Computed values

DD-PBE0 on HSE06 geometries gives a substitutional Hf impurity (Hf_C) in diamond (C) (charge +1, spin 1/2, about Cs symmetry, nucleus: C with 4 C at 1.49 to 1.58 Å and 1 Hf at 2.54 Å, 1.49 Å from the atom with the most spin, mean of 2 alike) an isotropic ¹³C hyperfine coupling a of -5.92 MHz, an axial ¹³C hyperfine coupling b (A∥ = a + 2b) of 3.05 MHz and a net spin on the atom (in its Voronoi cell) of 0.017 electrons.
r2SCAN+rVV10 gives the reaction H2Se(g) → SeH* + H* (dissociative adsorption; SeH goes to the In atom and H to the P atom) at two bonded surface atoms (bare In and bare P) on bare InP(110) surface (surface cell area 1.47 nm²) a zero-point correction to the activation barrier (from the adsorbed state) of -0.07 eV, a zero-point correction to the transition-state energy (relative to the separated reactants) of -0.03 eV, a zero-point correction to the adsorption energy before reaction of 0.04 eV and a zero-point correction to the reaction energy (from the separated reactants to the product) of 0.07 eV.
rev-vdW-DF2 gives the elementary step Ir(cyclo[CH2CHCHCHCHCH])(MeCp)(ads) → Ir(MeCp)(ads) + cyclo[CH2CHCHCHCHCH](ads) on Ir(100) (remark: the barrier may be too low, as DFT didn't follow the whole path) a Ir-C distance in the transition state (breaking bond) of 3.31 Å, a magnitude of the transition state's imaginary frequency (rigid slab) of 50 cm-1, a net Bader charge on the adsorbate in the transition state of -0.35 e and a zero-point correction to the forward barrier of -0.01 eV.
HSE06 (partly with r2SCAN force constants) + T-matrix and Boltzmann transport gives substitutional Mo on the In site (Mo_In) in InN (BTE-RTA, T = 300 K, q = +3, n_def = 1e20 cm⁻³, carrier-phonon scattering not included) (remark: the same calculation in r2SCAN missed its lab check on dopants that give free carriers; the defect's scattering is probably a little low; the change in the bonds probably reaches beyond the atoms calculated; from a small supercell, whose images affect the defect strongly) a phonon frequency (below which 50% of the heat is carried) of 1.4 THz and a phonon mean free path (below which 50% of the heat is carried) of 560 nm.
transition-state theory with Eckart tunneling on r2SCAN-D4//ωB97X-D3(BJ) gives the protonolysis reaction MoF5(g) + CH3OH(g) → Mo(CH3O)F4(g) + HF(g) (remark: the same calculation in ωB97M-V missed its lab check on rates; overstated, as the saddle lies below the reactants) a log10 of the rate constant in cm³ molecule⁻¹ s⁻¹ (100 °C, high-pressure limit) of -10.4, a log10 of the rate constant in cm³ molecule⁻¹ s⁻¹ (200 °C, high-pressure limit) of -11.2, a log10 of the rate constant in cm³ molecule⁻¹ s⁻¹ (300 °C, high-pressure limit) of -11.8 and a log10 of the rate constant in cm³ molecule⁻¹ s⁻¹ (400 °C, high-pressure limit) of -12.1.
HSE06-D3(BJ)//r2SCAN+rVV10 gives the reaction O-H* + Sn(OMe)4 → O-Sn(OMe)3* + MeOH (first ligand exchange) on hydroxylated α-Al2O3(0001) surface with 15.3 nm⁻² of bridging OH (1.37 nm² surface cell) a calculated gap of the thin slab with its surface states (before the step) of 5.65 eV, a highest occupied level of the slab (before the step, relative to vacuum) of -6.32 eV, a lowest unoccupied level of the slab (before the step, relative to vacuum) of -0.67 eV, a calculated gap of the thin slab with its surface states (at the transition state) of 5.36 eV, a calculated gap of the thin slab with its surface states (after the step, with any gaseous product gone) of 6.02 eV and a highest occupied level of the slab (after the step, with any gaseous product gone, relative to vacuum) of -6.94 eV.
PBEsol on HSE06 geometries gives Si on N's site next to Ti on Si's site in beta-Si3N4 (space group P63/m) (charge 0, spin 1/2, on the N site with 3 Si at a mean 1.73 Å, about Cs symmetry, nucleus: Ti with 4 N at 2.15 to 2.52 Å and 1 Si at 2.32 Å, part of the defect and with the most spin) (remark: not checked against measurements) a quadrupole coupling eQVzz/h of ⁴⁷Ti of 66.9 MHz.
finite-field PBEsol gives those unreacted O-H bonds that were held in place (5 per cell) around the step O-SiMe3* + SiH(NMe2)3 → O-SiH(NMe2)2* + SiMe3(NMe2) (earlier: SiMe3(NMe2) binds at O-H and loses NMe2 as HNMe2) on OH-terminated α-cristobalite SiO2(101) with 4.9 single Si-OH groups per nm² (1.6 nm² supercell) (remark: not checked against measurements; each bond is taken as a local mode) a summed infrared intensity of their stretches (before the step, field normal to the surface) of 21 km/mol.
HSE06 gives O interstitial near the o-Hf0.5Zr0.5O2(100)/a-SiO2 interface (located 1.2 Å inside the amorphous SiO2 layer from interface 1, coordinated by 1 O + 1 Si at charge +2 and by 1 Hf + 1 Si at charge -2) (remark: one site in one model; shallow levels aren't counted; includes a wider rearrangement of the stack; the defect moves or rebonds away from this site; its depth differs with its charge) a stable charge with the Fermi level at the VBM of orthorhombic Hf0.5Zr0.5O2 of 2 e and a stable charge with the Fermi level at the CBM of orthorhombic Hf0.5Zr0.5O2 of -2 e.
ωB97X-D3(BJ) gives the product complex of the gas-phase protolysis Pt(NH2)2F4 + NH3 → Pt(NH2)3F3 + HF (singlet) (remark: spin-contaminated) a H-F distance (bond that the reaction forms) of 0.96 Å and a H-F Mayer bond order (bond that the reaction forms) of 0.86.
HISS + transition-state theory with r2SCAN prefactors predicts that interstitial H in amorphous In-Si oxide (In:Si = 5:1) (155-atom sample no. 3) (remark: a learned potential made the glass; the activation energy is too high, to judge by measurements on In-Ga-Zn oxides) has a log10 of the defect's diffusivity in cm²/s (charge +1, at 100 °C) of -21.7, a log10 of the defect's diffusivity in cm²/s (charge +1, at 200 °C) of -17.5, a log10 of the defect's diffusivity in cm²/s (charge +1, at 300 °C) of -14.7 and a log10 of the defect's diffusivity in cm²/s (charge +1, at 400 °C) of -12.7.
r2SCAN with semicore states predicts that an O atom (bonded to 2 In and 1 Ga at 1.89 to 2.04 Å) in amorphous ternary oxide containing indium and gallium in a mole ratio of 2 to 1 (sample 6, generated by quenching, no defect introduced) (remark: such values missed their lab check; a learned potential made the glass) has a quadrupole coupling C_Q of ¹⁷O of 5.66 MHz.
rev-vdW-DF2 predicts that an ordered monolayer of the phosphonic acid C4H11O3P (R-PO(OH)2 → RPO3H* + ½ H2, R = butyl) on bare WC(0001), ending in W (3.9 molecules per nm², 2 per cell) (remark: this kind of calculation missed its lab check; such tilts were far too large) has a mean tilt of the tails from the surface normal of 46 degrees.
r²SCAN gives amorphous Zn2SiO4 with one added Ga atom (charge: +3, configurational average over supercells) (remark: not checked against measurements; a learned potential made the glass; a lower path may be missing) a barrier to migrate 10 Å from its lowest site of 2.64 eV.
r2SCAN+rVV10 gives an isolated Ru adatom at the A-type step (square microfacet) of Re(0001) an energy at the step's foot relative to the terrace of -1.202 eV.
r2SCAN+rVV10 predicts that the reaction N(surface) + 3/2 Cl2(g) → 3 Cl(surface) + 1/2 N2(g) on initially clean NbN(100) with 5.2 nm⁻² of N replaced, each by 3 Cl (surface unit cell of 0.78 nm²) (remark: not checked against measurements; a rebuilt layer, which a real surface needn't reach; the slab may be too thin) has a mean reaction energy (from zero up to this coverage) of -4.37 eV.